DFT results

| formula | symmetry | system | theory | remark | result |
|---|---|---|---|---|---|
| LiNbF6 | R-3 | - | r²SCAN+rVV10 | - | electron effective mass for density of states calculations 24.47 m_0; DOS effective mass m_d* for holes 34.76 m_0; minimum energy separation to the next conduction band for states near the CBM 0.00 eV; minimum directional electron effective mass 15.94 m_0; effective electron mass m_n* in the direction of largest mass 22.33 m_0; splitting between the spin-up and spin-down conduction band minima 0.00 eV |
| Ti2GaN | P63/mmc | - | r²SCAN+rVV10 | - | average volume per atom 12.8 Å^3/atom |
| MAX-phase V₂GaC | - | - | DFT-r2SCAN | - | formation energy of the most stable exchange antisite pair 3.41 eV |
| trigonal Mg₄Nb₂O₉ | P3̄c1 | - | r²SCAN+U, scaled to measurement | - | r²SCAN+U emission energy E_em of Mn²⁺ 1.80 eV |
| Lu₃Ga₅O₁₂ garnet | - | point defect Znᵢ | r²SCAN, against HSE06's band edges | - | deepest defect level measured from the nearest band edge 1.22 eV |
| monoclinic Na₂CuTaSe₄(101̄) surface | C2/c | - | DFT-r2SCAN | - | surface energy 0.14 J/m2 |
| tetragonal KLi₂SbS₄ | I4̄2m | - | r²SCAN+rVV10 | - | calculated density 2.68 g/cc; formation energy ΔE_cp relative to the most competing phases -12 meV per atom; cohesive energy per atom 3.44 eV atom⁻¹ |
| hexagonal Zr₂Co₃Ga(202̄3) surface | P6₃/mmc | - | DFT-r2SCAN | - | surface energy 2.11 J/m2 |
| orthorhombic SrAgSn | Pnma | - | DFT-r2SCAN | - | elastic shear modulus 27 GPa; Young's modulus 69 GPa |
| orthorhombic Zr₃IrN(131) surface | Cmcm | - | DFT-r2SCAN | - | surface energy 1.97 J/m2 |
| Mg24CdZn7S32 | P-43m | - | r²SCANh | - | average volume per atom 22.0 Å^3/atom |
| monoclinic RbAgBi₂O₄ | C2/m | - | DFT-r2SCAN | - | calculated density 6.67 g/cc; formation energy ΔE_cp relative to the most competing phases 42 meV per atom; cohesive energy per atom 3.58 eV atom⁻¹ |
| hexagonal Sc₂CS | P6₃/mmc | - | DFT-HSE06 | - | computed E_g^dir 1.28 eV |
| orthorhombic TbFe₆Sn₆ | Cmcm | - | DFT-r2SCAN | 4f moments left out; the magnetic order is undecided | largest atom-resolved magnetic moment 2.73 Bohr magnetons; J_s 0.00 T; magnitude of the spin polarisation P at the Fermi energy 0.00 %; E(lowest non-FM order) − E(FM) -2 meV per magnetic atom |
| GeSi7 | P-43m | - | an optimally tuned hybrid (PBE-based, with a spin-orbit correction) | - | computed band gap indirectness (E_dir − E_g) from the optimally tuned hybrid 0.00 eV |
| monoclinic ScNbO₄ | C2/c | - | DFT-r2SCAN | - | net spin moment 0.00 μ_B/atom |
| rhombohedral InSbSi₂Te₆ | R3 | - | r²SCAN+rVV10 | - | computed energy gap 0.70 eV |
| Cu2MgO4 | I41/a | (211) surface | DFT-r2SCAN | may be polar | surface energy 1.29 J/m2 |
| hexagonal BaAu₅ | P6/mmm | - | RPBE | - | ΔE_N (RPBE) 1.82 eV |
| LaTiN2 | Pmmn | - | DFT-r2SCAN | - | calculated density 6.37 g/cc; formation energy ΔE_cp relative to the most competing phases 22 meV per atom; cohesive energy per atom 6.26 eV atom⁻¹; electronic DOS g(E_F) 0.39 per eV per atom |
| orthorhombic Sc₅Ni₄Ge₆ | Immm | - | r²SCAN+rVV10 | - | net spin moment 0.00 μ_B/atom |
| hexagonal V₂GeN(101̄2) surface | P6₃/mmc | - | DFT-r2SCAN | - | surface energy 1.69 J/m2 |
| Ti6Ga2C | P4/mmm | (001) surface | the study of adsorption in HSE06+D4 (starting from r²SCAN's structures) | - | energy of adsorption of hydrogen from D4-corrected HSE06 -1.33 eV |
| tetragonal Pr₃BiO₄Br₄ | P4mm | - | DFT-r2SCAN | - | calculated density 6.43 g/cc; formation energy ΔE_cp relative to the most competing phases -6 meV per atom |
| hexagonal FeAl₆Ge₂ | P6̄2m | - | DFT-r2SCAN | - | calculated density 4.24 g/cc; formation energy ΔE_cp relative to the most competing phases 81 meV per atom; cohesive energy per atom 3.80 eV atom⁻¹; electronic DOS g(E_F) 0.18 per eV per atom |
| tetragonal HfTaGe | I4/mmm | - | DFT-r2SCAN | - | net spin moment 0.00 μ_B/atom |
| tetragonal Hf₂Co₂Ga | P4/mbm | - | DFT-r2SCAN | - | elastic shear modulus 60 GPa; Young's modulus 159 GPa |
| monoclinic Mn₂FeGaN(110) surface | C2/m | - | DFT-r2SCAN | - | meta-GGA (r2SCAN) adsorption energy for *H -0.23 eV; meta-GGA (r2SCAN) adsorption energy for *O -0.42 eV; r2SCAN adsorption energy of H relative to that of O 0.19 eV |
| orthorhombic HoRhO₃(101) surface | - | - | DFT-r2SCAN | may be polar | surface energy 2.06 J/m2 |
| perovskite-type ScRh₃B(100) surface | - | - | DFT-r2SCAN | - | surface energy 2.23 J/m2 |
| hexagonal Sc₂Ge₃O₉ | P6₃/mcm | - | DFT-r2SCAN | - | elastic shear modulus 36 GPa; Young's modulus 100 GPa |
| Eu4H9 | I4/mmm | - | DFT-r2SCAN | - | equilibrium crystal shape (ECS) elongation 1; flatness of the crystal's equilibrium form 1.05; area-averaged γ of the equilibrium crystal shape (ECS) 0.584 J/m2; energy of formation of a 5 nm nanocrystal -0.570 eV atom⁻¹ |